Q: What does RPBE//rev-vdW-DF2 give for breakdown of Mo(CO)3 already adsorbed on molybdenum (110) into Mo(CO)2* and CO* (remark: this method puts whole depositions too far uphill)?
A: The ΔE_r (each adsorbed species calculated separately) is 0.21 eV.

Q: What does rev-vdW-DF2 give for breakdown of CH3NC(CH3)(O)NCH3 already adsorbed on ruthenium (10-11) into CH3NC(CH3)O* and CH3N* (remark: not checked against measurements)?
A: The ΔE_r (each adsorbed species calculated separately) is -1.37 eV.